RPBE run on single Ru adatom on the Cu_0.75W_0.25 top layer of Cu(111) (remark: the same calculation in r2SCAN+rVV10 missed its lab check on metal adatoms; the adatom is metastable, as it's lower once it enters or rearranges the surface; the added element's arrangement is assumed) finished: adatom adsorption energy, E_ads = E(slab+atom) − E(slab) − E(atom) = -5.034 eV